Calculations on tetragonal intermetallic La4Ag3Ga (No. 123) with DFT-r2SCAN yield a mean Bader charge (La) of 1.28 e, a mean Bader charge (Ag) of -1.27 e and a mean Bader charge (Ga) of -1.33 e. Calculations on CrFe2Zn (Cmmm) with DFT-r2SCAN yield a mean Bader charge (Cr) of 0.26 e, a mean Bader charge (Fe) of -0.08 e and a mean Bader charge (Zn) of -0.09 e. Calculations on Y2NiGa3 (P3m1) with DFT-r2SCAN yield a mean Bader charge (Y) of 1.65 e, a mean Bader charge (Ni) of -1.01 e and a mean Bader charge (Ga) of -0.77 e. Calculations on tetragonal intermetallic FeRhPt2 (No. 123) with DFT-r2SCAN yield a mean Bader charge (Fe) of 0.97 e, a mean Bader charge (Rh) of -0.04 e and a mean Bader charge (Pt) of -0.46 e. Calculations on orthorhombic Bi2SeS2 (No. 71) with r2SCAN+rVV10 yield a mean Bader charge (Bi) of 1.34 e, a mean Bader charge (Se) of -0.85 e and a mean Bader charge (S) of -0.91 e. With DFT-r2SCAN, we obtain for rhombohedral intermetallic Sc4PdGa2Al (No. 166) a mean Bader charge (Sc) of 1.45 e, a mean Bader charge (Pd) of -1.80 e, a mean Bader charge (Ga) of -1.41 e and a mean Bader charge (Al) of -1.17 e. Calculations on tetragonal barium copper silver antimonide BaCuAgSb2 (No. 119) with r2SCAN+rVV10 yield a mean Bader charge (Ba) of 1.30 e, a mean Bader charge (Cu) of -0.01 e, a mean Bader charge (Ag) of -0.21 e and a mean Bader charge (Sb) of -0.54 e. With DFT-r2SCAN, we obtain for rhombohedral intermetallic ScHf2Rh4Zn (No. 166) a mean Bader charge (Sc) of 1.59 e, a mean Bader charge (Hf) of 1.69 e, a mean Bader charge (Rh) of -1.30 e and a mean Bader charge (Zn) of 0.22 e. With r2SCAN+rVV10, we obtain for hexagonal barium tantalum selenide BaTa3Se6 (No. 193) a mean Bader charge (Ba) of 1.49 e, a mean Bader charge (Ta) of 1.52 e and a mean Bader charge (Se) of -1.01 e. With DFT-r2SCAN, we obtain for rhombohedral intermetallic Ti2Pd2Sn (No. 166) a mean Bader charge (Ti) of 1.15 e, a mean Bader charge (Pd) of -1.05 e and a mean Bader charge (Sn) of -0.20 e. With DFT-r2SCAN, we obtain for orthorhombic zirconium palladium phosphide Zr5Pd9P7 (No. 38) a mean Bader charge (Zr) of 1.74 e, a mean Bader charge (Pd) of -0.29 e and a mean Bader charge (P) of -0.87 e. With r2SCAN+rVV10, we obtain for monoclinic NdKGeS4 (No. 4) a mean Bader charge (K) of 0.85 e, a mean Bader charge (Nd) of 1.99 e, a mean Bader charge (Ge) of 1.40 e and a mean Bader charge (S) of -1.06 e. With r2SCAN+rVV10, we obtain for monoclinic zinc nickel manganese telluride ZnNiMnTe3 (No. 11) a mean Bader charge (Zn) of 0.50 e, a mean Bader charge (Ni) of -0.09 e, a mean Bader charge (Mn) of 0.90 e and a mean Bader charge (Te) of -0.44 e. With r2SCAN+U+rVV10, we obtain for monoclinic V2AtCl5 (No. 6) a mean Bader charge (V) of 1.68 e, a mean Bader charge (At) of -0.25 e and a mean Bader charge (Cl) of -0.62 e. With DFT-r2SCAN, we obtain for SrGa2TiO6 (C2/c) a mean Bader charge (Sr) of 1.66 e, a mean Bader charge (Ga) of 1.98 e, a mean Bader charge (Ti) of 2.23 e and a mean Bader charge (O) of -1.31 e. Calculations on cubic intermetallic Y12Fe6Bi (No. 204) with DFT-r2SCAN yield a mean Bader charge (Y) of 1.16 e, a mean Bader charge (Fe) of -1.85 e and a mean Bader charge (Bi) of -2.07 e. With r2SCAN+rVV10, we obtain for monoclinic calcium lanthanum yttrium selenide CaLaY2Se4 (No. 10) a mean Bader charge (Ca) of 1.42 e, a mean Bader charge (La) of 1.50 e, a mean Bader charge (Y) of 1.73 e and a mean Bader charge (Se) of -1.60 e. With DFT-r2SCAN, we obtain for triclinic nickel rhodium selenide Ni2RhSe4 (No. 2) a mean Bader charge (Ni) of 0.44 e, a mean Bader charge (Rh) of 0.29 e and a mean Bader charge (Se) of -0.30 e. Calculations on hexagonal strontium niobium germanide SrNbGe3 (No. 194) with DFT-r2SCAN yield a mean Bader charge (Sr) of 1.37 e, a mean Bader charge (Nb) of 0.89 e and a mean Bader charge (Ge) of -0.75 e. With DFT-r2SCAN, we obtain for tetragonal intermetallic LaZrSn (No. 139) a mean Bader charge (La) of 1.26 e, a mean Bader charge (Zr) of 0.68 e and a mean Bader charge (Sn) of -1.94 e. Calculations on monoclinic C13H10ClI2N (No. 15) with r2SCAN+rVV10 yield a mean Bader charge (C) of 0.06 e, a mean Bader charge (H) of 0.14 e, a mean Bader charge (N) of -1.37 e, a mean Bader charge (I) of -0.06 e and a mean Bader charge (Cl) of -0.64 e. With DFT-r2SCAN, we obtain for Hf4Ti2Al3C3 (C2/c) a mean Bader charge (Hf) of 1.56 e, a mean Bader charge (Ti) of 1.46 e, a mean Bader charge (Al) of -0.88 e and a mean Bader charge (C) of -2.19 e. Calculations on triclinic C9H9N3O6 (No. 2) with r2SCAN+rVV10 yield a mean Bader charge (C) of 0.78 e, a mean Bader charge (H) of 0.11 e, a mean Bader charge (O) of -0.95 e and a mean Bader charge (N) of -0.75 e. With r2SCAN+rVV10, we obtain for Y6CS2 (C2/m) a mean Bader charge (Y) of 1.02 e, a mean Bader charge (C) of -2.46 e and a mean Bader charge (S) of -1.83 e.